Calculated properties

R-3m RbLuS2 (10-14) on P63/mmc BaAgP (11-20)
functional: r2SCAN+rVV10
work per unit area to separate the interface into two free surfaces: 0.710 J m-2
shortest nearest-neighbor distance across the interface: 2.69 Å
interface dipole Δ: -0.227 eV

rhenium (0001)/B-type pentoxide-type tantalum pentoxide (110) interface
functional: r2SCAN+rVV10
interface distance d_int: 1.94 Å